Computed values

bare Si(100), with buckled dimers (p(2×2)) versus amorphous Si3N4 with 4.3 NH2 and 4.3 NH per nm², initial uptake of GeCl4 with no inhibitor, 10 Pa precursor partial pressure | transition-state theory on r²SCAN+rVV10 (no better than guessing on published processes) (remark: this method missed its lab check on sticking probabilities; first steps on ideal surfaces, not a film's selectivity; one patch of a glass that a learned potential made; the slab has a lower form; this approach missed its lab check on selectivity; uptake on bare Si may be too low) | log10 of the ratio of the uptake rate on bare Si to that on Si₃N₄ at 400 °C: 1.3 | log10 of the ratio of the uptake rate on bare Si to that on Si₃N₄ at 500 °C: 1.3 | log10 of the ratio of the uptake rate on bare Si to that on Si₃N₄ at 600 °C: 1.4